formula & method & remark & result \\
\hline
fcc Pt(100) on a tetragonal AgAlSe$_{2}$(110) substrate & r2SCAN+rVV10 with HSE06 band edges & this method failed a lab check: a barrier's change between two metals on one substrate & electron barrier 0.588 eV; hole barrier 1.72 eV \\
Fm-3m TiN(100) on Pnma YF3(010) & r2SCAN+rVV10 with HSE06 band edges & this method failed a lab check: a barrier's change between two metals on one substrate & electron barrier 2.31 eV; hole barrier 8.01 eV \\
CdSe(0001)/Ca interface & r2SCAN with HSE06 band edges & this method failed a lab check: a barrier's change between two contacts on one III–V crystal; this method failed a lab check: a barrier's change between two nitrides or other such compounds on Si or Ge & electron barrier -0.506 eV; hole barrier 1.92 eV \\
Au(110)/1L-SnS & r2SCAN+rVV10 with HSE06 band edges & this method failed a lab check: a barrier's change between two contacts, against spectra & electron barrier 0.936 eV; hole barrier 1.20 eV \\
tetragonal NbPd$_{3}$(112) on a hexagonal AlN(11$\bar{2}$0) substrate & r2SCAN+rVV10 with HSE06 band edges & this method failed a lab check: a barrier's change between two metals on one substrate & electron barrier 2.84 eV; hole barrier 2.80 eV \\
hexagonal Ta$_{2}$AlC(0001) on a hexagonal MnTe(10$\bar{1}$2) substrate, coincidence cell 2 & r2SCAN+rVV10 with HSE06 band edges & this method failed a lab check: a barrier's change between two metals on one substrate & electron barrier 0.331 eV; hole barrier 0.734 eV \\
Pb(111) on LaInO3(100) (orthorhombic perovskite structure) & r2SCAN+rVV10 with HSE06 band edges & - & electron barrier 1.18 eV \\
I41/amd Sn(100) on Pnma LaScO3(100), fit 2 & r2SCAN+rVV10 with HSE06 band edges & this method failed a lab check: a barrier's change between two metals on one substrate & electron barrier 2.07 eV; hole barrier 3.76 eV \\